Calculated properties

KNaTa2O6 [R3] | HSE06 | calculated band gap: 3.76 eV
Cs₃Ga₇Si₆Sb₄ [F4̄3m] | HSE06 | calculated band gap: 0.80 eV
AgHF₂ [P4/mbm] | r2SCAN | calculated band gap: 1.90 eV
Sr₆Rh [Pnma] | r²SCAN+D3 | calculated band gap: 0.00 eV
NaPrTe2 [R-3m] | HSE06 (remark: 4f levels left out) | calculated band gap: 1.71 eV
TiB₃O₆ [Pnma] | HSE06 | calculated band gap: 3.02 eV
Cs₃Na₂GeAs₃ [C2/m] | HSE06 | calculated band gap: 1.37 eV
Zn₄GaAl₅S₁₂ [P1] | HSE06 | calculated band gap: 3.87 eV
alpha-Al2S3 [P61], no spin | HSE06 | calculated band gap: 3.99 eV [experiment: Al2S3 (α, P61): band gap 4.1 eV (300 K)]
BaZn₃(NH₂)₃ClF₄ [P1] | HSE06 | calculated band gap: 5.24 eV
Ca8(OH)14Te·H2O [P1] | HSE06 | calculated band gap: 4.03 eV
Ga8BiAs7 [F-43m] | HSE06 | calculated band gap: 0.65 eV
RaAgAuGeS₄ [C2] | DD-r²SCANH with spin-orbit coupling | calculated band gap: 2.19 eV
KCl [Cmcm] | HSE06+D3 | calculated band gap: 6.51 eV [experiment: KCl (rock-salt, Fm-3m): band gap 8.5 eV (approximate)]
MgHg₂CdSe₄ [I4̄2m] | DD-r²SCANH with spin-orbit coupling | calculated band gap: 1.21 eV
TlGd₂CuO₄ [P3̄m1] | r²SCAN+U+rVV10 | calculated band gap: 1.79 eV
B₃AsO₆ [C2] | HSE06 | calculated band gap: 6.14 eV
InAlO₃ [R3c] | HSE06 | calculated band gap: 4.22 eV
Sr3LaAlNb4SiO14 [P21] | DD-RSH-CAM with spin-orbit coupling | calculated band gap: 2.75 eV
Ca₁₅Hf₂Ti₁₃Tc₂O₄₈ [P1] | r2SCAN | calculated band gap: 1.00 eV
SnTe [Ama2] | HSE06 | calculated band gap: 0.24 eV [experiment: SnTe (rock salt): band gap 0.18 eV (300 K, direct)]
Ba₂Cd₂As₂S [R3̄m] | HSE06 | calculated band gap: 1.37 eV
HfTaC [P3m1] | r2SCAN | calculated band gap: 0.00 eV
ThPtGe [F-43m] | HSE06 | calculated band gap: 0.87 eV